crystal  space group  case  theory  remark  result
ScInAl2N4  I-4  -  DFT-LDA  -  average volume per atom 12.1 Å³ per atom
InGa5Te6  -  2D sheet, biaxial strain ε∥ = +1.2%  r2SCAN+D3(BJ)  -  mh* (harmonic average over directions) 0.395 m₀
Mg2ZnO3  P3m1, no. 156  +1.6% equibiaxial strain in (0001)  rigid-ion Morse (force field)  -  total energy per atom referenced to zero strain 2.110 meV atom⁻¹; avg. in-plane stress (+ = tension) 1.481 GPa
B2 CdAg  -  -  DFT (PBE)  -  near-Fermi-level density of states (DOS, window half-width ≈ 0.2 eV) 0.267 states/eV per atom; mean carrier speed at the Fermi energy 14.91 10⁵ m/s; orientationally averaged unscreened plasma frequency 8.954 eV; ρ0λ averaged over transport directions 9.312 10⁻¹⁶ Ω m²
Ta3Ni3B  Fd-3m, no. 227  -  DFT (PBE)  -  average volume per atom 13.4 Å³ per atom
Ba2HfVS6  P-3m1, no. 164  -  DFT (PBEsol)  -  net magnetic moment μ 0.04 μ_B/atom
In3GaSe4  Pm  -3.6% uniaxial strain along [100]  HSE06@PBE  -  calculated band gap 1.18 eV
MnCr2Se4  C2/m, no. 12  -  DFT (PBEsol)  -  average Se-site bond length (first coordination sphere) 2.531 angstrom
RbYCr2O6  P4/mmm, no. 123  -  r2SCAN meta-GGA  doubtful: it includes the strain energy of another functional's geometry  enthalpy of formation -2.47 eV per atom
Nb2Zr2TiN5  R-3m, no. 166  -  MACE-MPA-0 (machine-learned potential)  -  lowest q = 0 optical phonon frequency ν_opt (minus sign if imaginary) 66.01 cm⁻¹
Bi2S3  -  2D sheet  r2SCAN meta-GGA  -  a 4.028 angstrom; average nearest-neighbor distance 2.781 angstrom; distance between the outermost atomic planes 6.607 angstrom; shortest S–neighbor distance in the first coordination shell 2.729 angstrom; longest S–neighbour distance in the first coordination sphere 2.987 angstrom
BaSrZr2O6  Cmcm  -1.6% biaxial strain in the (001) plane  HSE06@PBE  -  calculated band gap 5.22 eV